Simulation summary

Task: estimate the r²SCAN ΔSCF result for gold on the indium site in bixbyite diindium trioxide (charge +2, on the In site with 6 O at 2.18 Å, atom: Au with 6 O at 2.03 Å, part of the defect) (remark: such values missed their lab check, which had only other elements; the frozen core may make Au's shifts too large; less sure, as charge may have moved towards the hole).
Answer: core-level Au 4f binding-energy shift (relative to Au on In's site at charge 0) 2.84 eV and final-state (screening) part of the Au 4f shift (relative to Au on In's site at charge 0) -0.84 eV

Q: What does r²SCAN+rVV10 give for a full inhibitor layer of 3-hexyne (bound by hexyne → C6H9* + ½ H2) on bare (110) face of tungsten (1.48 nm² supercell, coverage of 3.4 molecules/nm²) (remark: this method missed its lab check on layers' densities and losses)?
A: The mean reaction energy per molecule is -3.79 eV and the reaction energy of putting back the most weakly held molecule is -2.96 eV.

Task: estimate the r²SCAN result for an O atom (neighbours Zn at 1.92 Å (which has 3 O), Ga at 1.92 Å (4 O), Zn at 1.99 Å (4 O); 2.44 Å from the defect) at an O vacancy holding one H (charge +1; as H on metal; the missing O was bonded to 2 Ga and 1 Zn; nearest metals Ga at 1.8 Å, Ga at 2.1 Å, Zn at 2.7 Å, In at 3.6 Å and In at 3.9 Å) in low-density non-crystalline InGaZnO₄ (mass density 5.24 g/cm³) (remark: not checked against measurements; a learned potential made the glass; without the cell's charged background, about 0.2 eV higher per unit of positive charge; with the core hole its sign may differ).
Answer: initial-state O 1s binding-energy shift (relative to its element's mean in the defect-free film) 0.33 eV and initial-state O 1s binding-energy shift (relative to the same atom without the defect) 0.70 eV

Q: What does ωB97M-V/C-PCM//B3LYP-D4 give for SiH₂(OH)–SnH₃ + H2O (aqueous Si–Sn cleavage, SiGeSn cluster model) (direct reaction in pure water with 3 more waters included explicitly, no intermediate adduct) (remark: this method missed its lab check)?
A: The Gibbs energy barrier at 25 °C (largest rise from the reactants or any minimum reached first) is 59.0 kJ/mol and the log10 of the Eyring rate per bond in s⁻¹ (25 °C, in pure water) is 2.5.

Task: estimate the a collision-limit estimate on ωB97M(2)//PBE0-D3(BJ) result for the gas-phase reaction GeCl2(OiPr)2 → GeCl2(OiPr) + OiPr (remark: not checked against measurements).
Answer: log10 of an upper bound on the high-pressure rate constant in s⁻¹ (200 °C) -21.4, log10 of an upper bound on the high-pressure rate constant in s⁻¹ (300 °C) -14.1 and log10 of an upper bound on the high-pressure rate constant in s⁻¹ (400 °C) -8.9

Task: estimate the r²SCAN with HSE06 band edges result for nickel at an interstitial site in tetragonal barium metatitanate (P4mm) (remark: the perfect host is probably unstable at 0 K; a lower state may be missing; less sure for a partly filled d or f shell; the host's gap is unsure).
Answer: transition level above valence band (+3/+2) 0.86 eV and transition level below conduction band (+3/+2) 2.45 eV

Q: What does transition-state theory on ωB97M-V//r²SCAN+rVV10 give for the ligand transfer F* + SiHCl(CH3)2 → Cl* + SiHF(CH3)2, which hands Cl to a top Si atom (originally bonded to 3 O and 1 F) on α-cristobalite SiO2(101) with 4.9 F per nm² (1.63 nm² cell) (remark: r2SCAN+rVV10 missed its lab check on barriers)?
A: The log10 of the rate of crossing the barrier in s⁻¹ (from the gas at 1 Torr, per free site, 150 °C) is -17.5, the log10 of the rate of crossing the barrier in s⁻¹ (from the gas at 1 Torr, per free site, 250 °C) is -14.0, the log10 of the rate of crossing the barrier in s⁻¹ (from the gas at 1 Torr, per free site, 350 °C) is -11.6, the log10 of the rate constant of crossing the barrier in s⁻¹ (from the adsorbed state, 150 °C) is -10.6, the log10 of the rate constant of crossing the barrier in s⁻¹ (from the adsorbed state, 250 °C) is -6.3 and the log10 of the rate constant of crossing the barrier in s⁻¹ (from the adsorbed state, 350 °C) is -3.4.

Task: estimate the HISS + transition-state theory with r²SCAN prefactors result for interstitial H in amorphous Ga-Zn-O with an Ga/Zn atomic ratio of 5/1 (N = 174 atoms, sample 2) (remark: a learned potential made the glass; the activation energy is too high, to judge by measurements).
Answer: log10 of the defect's diffusivity in cm²/s (at 100 °C, Fermi level at the conduction band minimum, with trapping at charge -1) -25.2, log10 of the defect's diffusivity in cm²/s (at 200 °C, Fermi level at the conduction band minimum, with trapping at charge -1) -20.2, log10 of the defect's diffusivity in cm²/s (at 300 °C, Fermi level at the conduction band minimum, with trapping at charge -1) -17.0 and log10 of the defect's diffusivity in cm²/s (at 400 °C, Fermi level at the conduction band minimum, with trapping at charge -1) -14.7

Q: What does r²SCAN+rVV10//rev-vdW-DF2 give for the elementary step Mo(CH₂CHCH₂)₄* + O* → Mo(CH₂CHCH₂)₃* + CH₂CH(CH₂)O* on Mo(110) (remark: this method puts whole depositions too far uphill)?
A: The reaction energy (each species adsorbed separately) is -2.62 eV.

Q: What does PBEsol on HSE06 geometries give for a pair made of boron on the carbon site and boron on the carbon site in 4H-carborundum (4H polytype, charge +1, spin 1/2, on the quasi-cubic site of C and the quasi-cubic site of C, about C1 symmetry, nucleus: Si with 2 C at 1.83 to 1.84 Å and 2 B at 1.97 to 1.98 Å, 1.98 Å from the atom with the most spin) (remark: probably depends on the cell's size)?
A: The net spin on the atom (in its Voronoi cell) is 0.009 electrons.

Task: estimate the rev-vdW-DF2 result for an ordered monolayer of the thiol C12H23F3S (R-SH → RS* + ½ H2, R = 12,12,12-trifluorododecyl) on Ru(0001) (clean surface) (molecular coverage 3.17 nm⁻², 1 per periodic cell).
Answer: number of gauche bonds in the tails 0 per cell, mean number of bonds to the surface 2 per molecule and mean bond length from the molecule's S to the surface's Ru 2.37 Å

Task: estimate the r²SCAN+rVV10 result for one Kr atom in amorphous Si₃₆O₇₅H₆ cell representing SiO₂ with one OH per six silicon atoms (guest at the saddle point in one glass model's migration bottleneck, inside a ring with 12 Si and 12 O members, centred 2.28 Å from the nearest atom before gas insertion, tightest contact Kr to O 2.83 Å) (remark: the glass is a bond-switching model).
Answer: harmonic wavenumber of the guest with the glass held still (highest mode) 150 cm-1 and harmonic wavenumber of the guest with the glass held still (2nd highest mode) 100 cm-1